Computed values

| Formula | Symmetry | Theory | Result |
|---|---|---|---|
| hexagonal ordered Mg7Ga0.5Al0.5 | P-6m2 | r2SCAN meta-GGA | mean Bader charge (Ga) -2.64 e; mean Bader charge (Al) -3.61 e |
| tetragonal Ba2MoO5 (barium molybdenum oxide) | I4mm | r²SCAN with spin–orbit coupling | valence spin splitting 1 meV; conduction spin splitting 0.00 meV |
| rhombohedral Na3Sc3PuS8 (sodium scandium plutonium sulfide) | R-3m | HSE06 hybrid DFT | calculated least direct gap 2.16 eV |
| strontianite (SrCO3) | Pnma | r2SCAN meta-GGA | mean Bader charge (Sr) 1.69 e; mean Bader charge (C) 2.33 e; mean Bader charge (O) -1.34 e |